Computed values

Compound  Symmetry  Theory  Result
V2WFe  P4/mmm  r2SCAN  sizes of spin moments (with spin-orbit coupling, V) 0.83 μB; sizes of spin moments (with spin-orbit coupling, W) 0.30 μB; sizes of spin moments (with spin-orbit coupling, Fe) 2.38 μB; net spin moment (with spin-orbit coupling) 0.64 μB per formula unit
Nb8Co2PdSb4  I-42m  r2SCAN  sizes of spin moments (with spin-orbit coupling, Co) 1.14 μB
Cs3PuCl7  Cm  r2SCAN+rVV10  sizes of spin moments (with spin-orbit coupling, Pu) 3.66 μB; net spin moment (with spin-orbit coupling) 3.85 μB per formula unit
NaUSn2S6  R3  r2SCAN+rVV10  sizes of spin moments (with spin-orbit coupling, U) 1.12 μB; net spin moment (with spin-orbit coupling) 0.93 μB per formula unit
NiPt6Cu  P4/mmm  r2SCAN  sizes of spin moments (with spin-orbit coupling, Ni) 1.03 μB
Na4CoAuO5  Cmcm  r2SCAN+U  sizes of spin moments (with spin-orbit coupling, Co) 2.74 μB
Mg14FeSb  P-6m2  r2SCAN  sizes of spin moments (with spin-orbit coupling, Fe) 3.13 μB; net spin moment (with spin-orbit coupling) 2.64 μB per formula unit
Fe3RuPt12  P4/mmm  r2SCAN  sizes of spin moments (with spin-orbit coupling, Fe) 3.57 μB; sizes of spin moments (with spin-orbit coupling, Ru) 1.71 μB
Gd2RhAu  Amm2  r2SCAN  sizes of spin moments (with spin-orbit coupling, Gd) 7.09 μB; sizes of spin moments (with spin-orbit coupling, Rh) 0.17 μB; net spin moment (with spin-orbit coupling) 14.69 μB per formula unit
Ni6RhPt5  Immm  r2SCAN  sizes of spin moments (with spin-orbit coupling, Ni) 0.93 μB; sizes of spin moments (with spin-orbit coupling, Rh) 0.90 μB; sizes of spin moments (with spin-orbit coupling, Pt) 0.37 μB; net spin moment (with spin-orbit coupling) 7.83 μB per formula unit
BaSrGdSbO6  P-1  r2SCAN  sizes of spin moments (with spin-orbit coupling, Gd) 6.80 μB
Cr3TeBr7  P3m1  r2SCAN+U+rVV10  sizes of spin moments (with spin-orbit coupling, Cr) 3.06 μB; sizes of spin moments (with spin-orbit coupling, Te) 0.32 μB
K4Y3USe8  R-3m  r2SCAN+rVV10  sizes of spin moments (with spin-orbit coupling, U) 2.54 μB; net spin moment (with spin-orbit coupling) 2.88 μB per formula unit
PdPuOTe2  P4/nmm  r2SCAN  sizes of spin moments (with spin-orbit coupling, Pu) 3.91 μB; net spin moment (with spin-orbit coupling) 4.35 μB per formula unit
Ni2Rh9Pt  P4/mmm  r2SCAN  sizes of spin moments (with spin-orbit coupling, Ni) 1.04 μB
NaMgUBr6  P-31c  r2SCAN+U  sizes of spin moments (with spin-orbit coupling, U) 2.68 μB; net spin moment (with spin-orbit coupling) 2.90 μB per formula unit